First-principles data

formula & space group & system & functional & result \\
\hline
δ′-NbN & P63/mmc & - & HSE12s & density of states within about 0.4 eV of the Fermi energy 0.151 states/eV per atom \\
B$_{2}$Rh$_{5}$Sc$_{2}$Ti & P4/mbm & substitutional Hf impurity at the Sc site, substitution level 1/8 & DFT (PBEsol) & density of states within about 0.4 eV of the Fermi energy 0.326 states/eV per atom \\
Ni$_{2}$PdSi$_{4}$ & Cm & - & DFT (PBEsol) & density of states within about 0.4 eV of the Fermi energy 0.338 states/eV per atom; E$_{mix}$ (ref. Pd$_{3}$Si$_{4}$ and Ni$_{3}$Si$_{4}$, both C2/m) 37.05 meV/atom \\
IrO$_{4}$Sc & P2$_{1}$/c & - & MS-PBEl & density of states within about 0.4 eV of the Fermi energy 0.562 states/eV per atom \\